Relaxed structures from a DFT study of the aqueous equilibrium [Pt(OH)4(H2O)2] + C2H4O2 ⇌ [Pt(C2H3O2)(OH)3(H2O)2] + H2O; ligand, in any protonation state: acetate

They can include metastable forms and fragments. Learned potentials proposed many of the starting structures.

A dissolved species (2 C, 10 H, 7 O and 1 Pt atoms, singlet), relaxed in B3LYP-D4 in a continuum of water:
20
pbc="F F F"
Pt 0.403 -0.601 0.813
O -0.051 0.055 -1.092
C -0.618 1.178 -1.382
C -0.793 1.445 -2.854
O -0.984 2.022 -0.534
H 0.129 1.924 -3.223
H -1.632 2.134 -3.02
H -0.941 0.511 -3.411
O 1.033 -2.274 -0.006
O -1.533 -1.421 0.97
O 2.178 0.205 0.635
O -0.335 1.124 1.736
O 0.862 -1.292 2.605
H 2.651 -0.047 1.448
H 1.948 -2.097 -0.282
H 1.258 -2.166 2.448
H 0.401 1.626 2.128
H -1.695 -2.095 0.284
H -1.631 -1.884 1.823
H -0.649 1.652 0.915

A dissolved species (2 C, 10 H, 7 O and 1 Pt atoms, singlet), relaxed in B3LYP-D4 in a continuum of water:
20
pbc="F F F"
Pt 0.532 -0.958 -0.024
O -0.816 0.524 -0.525
C -0.671 1.783 -0.275
C -1.815 2.659 -0.714
O 0.316 2.275 0.314
H -2.532 2.724 0.121
H -2.335 2.231 -1.582
H -1.453 3.671 -0.937
O -0.462 -1.225 1.815
O -0.698 -2.237 -0.87
O 1.869 0.367 0.891
O 1.775 -2.425 0.429
O 1.439 -0.662 -1.734
H -1.416 -1.386 1.694
H -0.45 -2.245 -1.81
H 2.171 -1.302 -1.745
H 1.926 0.2 1.849
H 1.367 -3.229 0.067
H 1.367 1.252 0.768
H -0.114 -2.017 2.268

A dissolved species (2 C, 10 H, 7 O and 1 Pt atoms, singlet), relaxed in B3LYP-D4 in a continuum of water:
20
pbc="F F F"
Pt 0.331 -0.106 1.062
O -0.267 -0.757 -0.804
C -0.9 -0.048 -1.678
C -1.181 -0.743 -2.985
O -1.244 1.142 -1.506
H -2.099 -0.345 -3.436
H -0.341 -0.531 -3.667
H -1.252 -1.83 -2.852
O 1.122 -1.885 1.335
O 2.177 0.511 0.247
O -1.373 -0.737 1.791
O -0.491 1.803 0.812
O 0.933 0.459 2.857
H -1.336 -0.518 2.737
H -0.844 1.729 -0.148
H 1.371 -0.32 3.239
H 2.07 1.173 -0.462
H 0.405 -2.426 1.708
H 0.203 2.485 0.815
H 2.717 0.943 0.935

A dissolved species (2 C, 10 H, 7 O and 1 Pt atoms, singlet), relaxed in B3LYP-D4 in a continuum of water:
20
pbc="F F F"
Pt 0.588 -0.844 0.294
O -1.004 0.102 -0.613
C -1.08 1.369 -0.851
C -2.381 1.838 -1.446
O -0.17 2.189 -0.595
H -2.914 1.018 -1.944
H -2.198 2.664 -2.146
H -3.011 2.219 -0.625
O -0.568 -2.439 0.296
O -0.211 -0.307 2.169
O 1.312 -1.272 -1.476
O 1.997 -1.921 1.175
O 1.773 0.876 0.337
H -0.01 -3.17 0.609
H -0.939 -0.915 2.401
H 1.105 1.562 -0.036
H 1.978 -1.963 -1.319
H 2.794 -1.371 1.225
H 2.482 0.791 -0.326
H 0.459 -0.424 2.869

A dissolved species with 12 outer waters (2 C, 34 H, 19 O and 1 Pt atoms, singlet), relaxed in B3LYP-D4 in a continuum of water:
56
pbc="F F F"
Pt 0.532 0.642 -0.45
O 0.01 0.846 -2.412
C -0.38 1.942 -2.984
C -0.707 1.782 -4.447
O -0.498 3.038 -2.404
H 0.129 1.291 -4.966
H -0.92 2.756 -4.904
H -1.587 1.128 -4.543
O 1.007 -1.234 -0.928
O -1.392 0.063 0.018
O 2.342 1.282 -0.965
O -0.039 2.547 0.079
O 1.066 0.369 1.462
H 2.847 1.448 -0.147
H 1.894 -1.214 -1.35
H 1.142 -0.591 1.621
H 0.685 3.076 0.571
H -1.899 -0.294 -0.788
H -1.433 -0.681 0.702
H -0.215 2.972 -0.815
O 1.705 3.894 1.437
H 1.25 3.974 2.312
H 2.421 3.238 1.598
O -1.98 -0.793 4.145
H -1.527 0.042 3.87
H -1.432 -1.158 4.856
O 1.009 -2.561 1.372
H 1.565 -3.352 1.431
H 1.088 -2.218 0.439
O -2.752 -1.026 -1.92
H -2.022 -1.474 -2.408
H -3.118 -1.747 -1.35
O -1.613 -1.948 1.692
H -1.762 -1.617 2.613
H -0.7 -2.323 1.68
O -0.789 1.442 3.073
H -0.103 1.036 2.469
H -1.492 1.733 2.471
O 3.475 -0.766 -2.249
H 4.259 -1.062 -1.762
H 3.195 0.078 -1.802
O -0.527 -2.415 -2.766
H 0.075 -1.95 -2.118
H -0.072 -2.393 -3.621
O 3.347 1.719 1.719
H 2.56 1.115 1.801
H 4.006 1.416 2.36
O 0.391 3.812 3.853
H -0.306 4.474 3.976
H -0.086 2.972 3.639
O -3.363 -3.093 -0.175
H -2.807 -2.743 0.556
H -2.777 -3.736 -0.639
O -1.618 -4.676 -1.665
H -1.142 -3.923 -2.092
H -0.944 -5.14 -1.146
